Simulation summary

With HSE12s, we obtain for Li2MgZnAs2 (P-4m2) a volume per atom of 18.5 A^3/atom.
Experiment gives AlN (hexagonal, P63mc) a band gap of 6.28 eV (0 K). With HSE06 hybrid DFT, we obtain for AlN (R3m) a calculated bandgap of 5.15 eV.
Calculations on Hf2Zr2CN3 (Pmmm) with DFT (PBEsol) yield a volume per atom of 11.8 A^3/atom.
With r2SCAN meta-GGA, we obtain for La4O4TeS (Cmmm) a lowest zone-centre optic mode frequency (negative when imaginary) of 47.79 cm⁻¹, an average high-frequency dielectric constant of 5.651 and a mean long-wavelength refractive index of 2.377.
Calculations on ordered Cd0.25Hg0.75Te (I-42m) (+6.75% [001]/[110] shear strain) with Stillinger-Weber (force field) yield a lowest zone-centre optic mode frequency (negative when imaginary) of 55.76 cm⁻¹.
With GW (G₀W₀@r2SCAN), we obtain for Pb2Sb2O7 (Imma) a calculated bandgap of 3.24 eV.
Calculations on ordered V2Te0.5Se0.5 (Imma) with DFT-LDA yield a N(E) within ~0.4 eV of EF of 0.839 states/eV per atom and an energy relative to the composition-weighted average of V2Se and V2Te in their P4/nmm forms of -4.737 meV/atom.
With SCAN, we obtain for ordered Ge0.6Si0.4 (Imm2) a ΔHf of 0.03 eV/atom.